DFT results

* the reaction CH3C(CH3)N* + O* → CH3C(CH2)N* + OH* on Ni(111): optB88-vdW//rev-vdW-DF2 (remark: not checked against measurements) energy of reaction with all species adsorbed separately 0.39 eV
* TaCl₅ on the (0001) face of β-Si₃N₄ with surface densities of 6.0 nm⁻² F and 6.0 nm⁻² NH, adsorbed as the whole molecule, 0.67 per square nanometre: RPBE-D3//r2SCAN+rVV10 (remark: not checked against measurements) adsorption energy, defined as E(adsorbate/surface) − E(surface) − E(free adsorbate) -0.54 eV
* β-Ga₂O₃ (C2/m) with substitutional La_Ga at a concentration of 3.2×10²¹ cm⁻³ (8.33% of Ga sites), periodic neutral impurity centers, 6 O in the first coordination shell, pristine r2SCAN lattice vectors, non-SOC calculation: HSE06 on r2SCAN geometries (remark: not checked against measurements) host-band free-carrier count per dopant 0.00, computed band gap of the pristine host 4.151 eV
* 4H-silicon carbide, interstitial platinum (Ptᵢ) diffusion, path: the lowest for long-range travel within one plane, charge 0: DFT-r2SCAN (remark: not checked against measurements) energy barrier to migration with the cell volume changed hydrostatically by -1.5% 0.983 eV, energy barrier to migration with the cell volume changed hydrostatically by +1.5% 0.922 eV, diffusion barrier at -2% equibiaxial strain in the (001) plane 0.930 eV, diffusion barrier at +2% equibiaxial strain in the (001) plane 0.910 eV, E_m under [100] uniaxial stress at -1% strain (most favourable orientation) 0.906 eV, E_m under [100] uniaxial stress at +1% strain (most favourable orientation) 0.963 eV